First-principles data

r2SCANh+SOC run on Ag2HgSiTe2Se2 (#7) finished: excess enthalpy over a mechanical mixture of Pmn21 Ag2HgSiTe4 and Pmn21 Ag2HgSiSe4 = 5.690 meV per atom